According to DFT (r2SCAN), Ca2LaZn2 intermetallic (Cmcm, #63) has an avg. Bader vol. (Ca) of 20.1 Å³, an avg. Bader vol. (La) of 36.1 Å³ and an avg. Bader vol. (Zn) of 33.2 Å³.

According to DFT (r2SCAN), HfTiPd intermetallic (P4/mmm, #123) has an avg. Bader vol. (Hf) of 18.7 Å³, an avg. Bader vol. (Ti) of 12.3 Å³ and an avg. Bader vol. (Pd) of 21.9 Å³.

According to DFT (r2SCAN), scandium indium tin carbide (Sc4InSnC2) (P-6m2, #187) has an avg. Bader vol. (Sc) of 11.0 Å³, an avg. Bader vol. (In) of 33.8 Å³, an avg. Bader vol. (Sn) of 32.9 Å³ and an avg. Bader vol. (C) of 18.1 Å³.

At the DFT (r2SCAN) level, Ba3PdAu3 (Imm2) shows an avg. Bader vol. (Ba) of 28.9 Å³, an avg. Bader vol. (Pd) of 26.8 Å³ and an avg. Bader vol. (Au) of 34.4 Å³.

At the DFT (r2SCAN) level, UTaN2 (Pnma) shows an avg. Bader vol. (U) of 16.3 Å³, an avg. Bader vol. (Ta) of 13.0 Å³ and an avg. Bader vol. (N) of 10.7 Å³.

According to DFT (r2SCAN), FePt4Zn3 (Pmma) has an avg. Bader vol. (Fe) of 9.8 Å³, an avg. Bader vol. (Pt) of 18.3 Å³ and an avg. Bader vol. (Zn) of 10.1 Å³.

At the r2SCAN+rVV10 level, Li2Po (Fm-3m) shows an avg. Bader vol. (Li) of 4.2 Å³ and an avg. Bader vol. (Po) of 65.9 Å³.

At the r2SCAN+rVV10 level, Ba4SrTe5 (I4/mmm) shows an avg. Bader vol. (Ba) of 29.4 Å³, an avg. Bader vol. (Sr) of 22.2 Å³ and an avg. Bader vol. (Te) of 56.1 Å³.

According to r2SCAN+rVV10, Y5Te5Se2 (C2/m, #12) has an avg. Bader vol. (Y) of 16.4 Å³, an avg. Bader vol. (Te) of 41.1 Å³ and an avg. Bader vol. (Se) of 35.6 Å³.

According to r2SCAN+U, barium copper americium oxide (Ba2Cu3AmO6) (P4/mmm, #123) has an avg. Bader vol. (Ba) of 23.8 Å³, an avg. Bader vol. (Cu) of 13.9 Å³, an avg. Bader vol. (Am) of 16.0 Å³ and an avg. Bader vol. (O) of 12.4 Å³.

According to DFT (r2SCAN), LuAl3(BO3)4 (R32) has an avg. Bader vol. (Lu) of 12.1 Å³, an avg. Bader vol. (Al) of 3.2 Å³, an avg. Bader vol. (B) of 1.4 Å³ and an avg. Bader vol. (O) of 12.6 Å³.

According to r2SCAN+rVV10, La8Sb4Te3 (C2/m, #12) has an avg. Bader vol. (La) of 28.7 Å³, an avg. Bader vol. (Sb) of 44.8 Å³ and an avg. Bader vol. (Te) of 43.4 Å³.

At the r2SCAN+U level, thallium copper rhodium fluoride (Tl2Cu3RhF12) (C2/m, #12) shows an avg. Bader vol. (Tl) of 33.9 Å³, an avg. Bader vol. (Cu) of 9.0 Å³, an avg. Bader vol. (Rh) of 10.6 Å³ and an avg. Bader vol. (F) of 14.4 Å³.

At the DFT (r2SCAN) level, hafnium gold carbide (Hf2AuC) (P6_3/mmc, #194) shows an avg. Bader vol. (Hf) of 13.0 Å³, an avg. Bader vol. (Au) of 25.6 Å³ and an avg. Bader vol. (C) of 14.0 Å³.

According to r2SCAN+U, Bi2CuO4 (I4cm) has an avg. Bader vol. (Bi) of 23.2 Å³, an avg. Bader vol. (Cu) of 10.1 Å³ and an avg. Bader vol. (O) of 13.1 Å³.

According to r2SCAN+rVV10, C24H34O14 (P-1, #2) has an avg. Bader vol. (C) of 7.9 Å³, an avg. Bader vol. (H) of 4.6 Å³ and an avg. Bader vol. (O) of 17.8 Å³.